## Bi2Ca3Sb (P-31m)
SOGGA results
calculated occupied-unoccupied gap: 0.000 eV

## Sn2Ge2S3Se5 (P3m1), neutral sulfur antisite on the tin site (next to 3 S and 3 Se), supercell of 36 atoms
HSE06+D3(BJ) results
calculated occupied-unoccupied gap: 0.173 eV
calculated widest gap in the density of states around E_F: 0.216 eV

## Bi2CdCa2 (Cmc21), indium substitutional on cadmium, site fraction 1/6
DFT-HSE06 results
calculated occupied-unoccupied gap: 0.000 eV

## Zr3GeO8 (I-42m), Mn substituting for Zr (8-fold site), 1 in 6
DFT-HSE06 results
calculated occupied-unoccupied gap: 1.477 eV
total spin moment m_s of the cell: 3 Bohr magnetons
maximum site-projected spin moment: 3.248 Bohr magnetons

## Au2Ba5O8 (I4/mmm), cobalt substitutional on gold, site fraction 1/4
DFT-PBEsol results
calculated occupied-unoccupied gap: 0.000 eV

## Al3Ga3N4P2 (P-4m2), germanium substitutional on phosphorus, site fraction 1/8
r²SCAN+D3(BJ)-ATM results
remark: doubtful: the cell isn't fully relaxed
calculated occupied-unoccupied gap: 0.000 eV

## Si2GeSn (P2/m), Al substituting for Si (next to 1 Ge and 3 Si), 1 in 16
DFT-PBEsol results
calculated occupied-unoccupied gap: 0.000 eV

## In4PAsSb2 (I-42m), tin substitutional on indium, site fraction 1/16
DFT-PBEsol results
calculated occupied-unoccupied gap: 0.000 eV

## Pb4S3Se (Cmmm), tin substitutional on lead (next to 5 S and 1 Se), site fraction 1/16
SG4 results
calculated occupied-unoccupied gap: 0.161 eV

## CdPb5S6 (P-3m1), gallium substitutional on cadmium, site fraction 1/4
DFT-HSE06 results
calculated occupied-unoccupied gap: 0.000 eV

## Zn3Cd2Mg3O8 (Cm), neutral zinc vacancy (site 3 of 3), supercell of 32 atoms
DFT-HSE06 results
calculated occupied-unoccupied gap: 1.055 eV
total spin moment m_s of the cell: 2 Bohr magnetons
maximum site-projected spin moment: 0.628 Bohr magnetons

## silver(I) tricyanomethanide (AgC4N3) (Ima2), palladium substitutional on silver, site fraction 1/4
LC-ωPBE results
calculated occupied-unoccupied gap: 7.982 eV
total spin moment m_s of the cell: 1 Bohr magnetons
maximum site-projected spin moment: 0.660 Bohr magnetons

## PdPtTe2Se2 (Pc), phosphorus substitutional on tellurium (next to 1 Pd, 2 Pt and 1 Se), site fraction 1/8
DFT-r2SCAN results
calculated occupied-unoccupied gap: 0.000 eV

## Tl3BS3 (P21/m), Co substituting for B, 1 in 4
AK13 results
calculated occupied-unoccupied gap: 0.845 eV

## MnCa2SbO6 (C2/m), arsenic substitutional on antimony, site fraction 1/4
r²SCAN+rVV10 results
remark: not the ground state
calculated occupied-unoccupied gap: 0.490 eV

## Hf2Se3Te (P2/m), neutral interstitial oxygen, supercell of 24 atoms
r²SCAN+D3(BJ) results
calculated occupied-unoccupied gap: 0.000 eV

## kesterite-type copper zinc tin selenide
DFT-PBEsol results
calculated occupied-unoccupied gap: 0.019 eV

## pentavanadium octasulfide (V5S8) (C2/m), boron substitutional on sulfur (site 2 of 3), site fraction 1/16
r²SCAN+rVV10 results
remark: doubtful: the moment doesn't fit the electron count, so bands are partly filled on this k-mesh
calculated occupied-unoccupied gap: 0.000 eV

## Ge7C (Imm2), neutral germanium vacancy (site 1 of 7), supercell of 32 atoms
DFT (LDA) results
calculated occupied-unoccupied gap: 0.000 eV

## Al2In5PAs6 (Imm2), neutral arsenic interstitial, supercell of 28 atoms
DFT-PBEsol results
calculated occupied-unoccupied gap: 0.000 eV

## HgCdSeTe (P-4m2), iodine substitutional on tellurium (next to 4 Hg), site fraction 1/8
DFT-r2SCAN results
calculated occupied-unoccupied gap: 0.000 eV

## GaRuF6 (R-3), neutral fluorine vacancy, supercell of 32 atoms
DFT-HSE06 results
calculated occupied-unoccupied gap: 1.373 eV
total spin moment m_s of the cell: 5 Bohr magnetons
maximum site-projected spin moment: 1.401 Bohr magnetons

## PdGeS3 (C2/m), Bi substituting for Ge, 1 in 6
DFT-HSE06 results
calculated occupied-unoccupied gap: 0.739 eV
total spin moment m_s of the cell: 1 Bohr magnetons
maximum site-projected spin moment: 0.297 Bohr magnetons

## Ga6N2P3As (P3m1)
HSE12 results
calculated occupied-unoccupied gap: 0.000 eV